Simulation summary

Q: What does r²SCAN+rVV10 give for KBi4S6 (Cmcm)?
A: The nearest-neighbour bond length d(Bi–S) is 2.59 Å and the nearest-neighbour bond length d(K–S) is 3.09 Å.

Q: What does r²SCAN shifted to the HSE06 gap give for LiBe2AsH2 (P21/m)?
A: The refractive index n for 589 nm light polarised at 30° to the c axis is 2.23, the refractive index along the b axis at 589 nm is 2.40 and the n (λ = 589 nm, E at 56° to a) is 2.47.

Task: estimate the r2SCAN meta-GGA result for Li3NpS4 (P2/c).
Answer: electron effective mass along the c axis 3.8 m_0 and electron effective mass along [010] 4.8 m_0

Q: What does r2SCAN meta-GGA give for La6NiIr2 (P21/c)?
A: The Fermi-level density of states g(EF) in the presence of SOC is 1.02 per eV per atom and the SOC-corrected cohesive energy is 4.98 eV/atom.

Task: estimate the r²SCAN + spin-orbit coupling result for Zn4B6O13 (I-43m).
Answer: spin splitting ΔEVB 0.00 meV and spin-splitting energy ΔE (CB) 0.00 meV

Task: estimate the r2SCAN meta-GGA result for Ti2Zn5Ge (Pbam).
Answer: mean atoms-in-molecules (AIM) basin volume for Ti 10.8 Å^3, mean atoms-in-molecules (AIM) basin volume for Zn 15.1 Å^3 and mean atoms-in-molecules (AIM) basin volume for Ge 19.4 Å^3

Task: estimate the r2SCAN meta-GGA result for Ca4Pd (Ibam).
Answer: volume-normalized absorption cross section of a small nanosphere in water (400–700 nm) 70 μm²/μm³ and volume-normalized absorption cross section of a small nanosphere in water (700–1350 nm) 4.6 μm²/μm³

Q: What does HSE06 hybrid DFT give for monoclinic EuO(OH)?
A: The calculated E_gap is 3.10 eV.

Q: What does r2SCAN meta-GGA give for LaZnAsN (R3m)?
A: The bulk modulus is 77 GPa.

Task: estimate the r2SCAN meta-GGA result for Y5Rh4Pd (P4/mmm).
Answer: EFG tensor eigenvalue Vzz for Pd -0.45 ×10²¹ V/m², ηQ(Pd) 0.00, magnitude of the Pd quadrupole coupling constant 7.20 MHz and highest nuclear quadrupole resonance frequency of palladium 2.16 MHz

Q: What does r2SCAN meta-GGA give for RhPt6Ag (P4/mmm)?
A: The size of the spin moment per rhodium atom with spin-orbit interaction included is 0.94 μB, the size of the spin moment per platinum atom with spin-orbit interaction included is 0.22 μB and the spin contribution to the total magnetic moment with SOC is 2.15 μB per formula unit.

Task: estimate the r²SCAN+U result for Ti4V2O9 (Cc).
Answer: C46 4.9 GPa

Task: estimate the r2SCAN meta-GGA result for ZrTi3C2 (P-3m1).
Answer: magnitude of the Ti quadrupole coupling constant 10.5 MHz and highest nuclear quadrupole resonance frequency of titanium 2.19 MHz

Task: estimate the r2SCAN meta-GGA result for MgRh3B (Amm2).
Answer: Rh 4d PDOS at EF (states/eV/Rh atom) 1.02 and B 2p PDOS at EF (states/eV/B atom) 0.13

Q: What does r2SCAN meta-GGA give for Sr2PdCuAs4 (Amm2)?
A: The real part of the relative permittivity at 633 nm is -1.3 and the imaginary part of the dielectric constant at a wavelength of 633 nm is 7.5.

Q: What does r2SCAN meta-GGA give for W2CoPt (I4/mmm)?
A: The absorptive part of the interband relative permittivity at 3 eV is 24 and the absorptive part of the interband relative permittivity at 5 eV is 12.